Q: What does DFT-PBEsol give for trigonal YAlN$_{2}$ (P-3m1)?
A: The lowest ω$_{opt}$(Γ) (< 0 if imaginary) is 93.47 1/cm.

Q: What does PET-MAD-S 1.6 (machine-learned potential) give for monoclinic NbTi$_{3}$Si$_{2}$Ge$_{2}$ (Pm)?
A: The lowest ω$_{opt}$(Γ) (< 0 if imaginary) is 103.8 1/cm.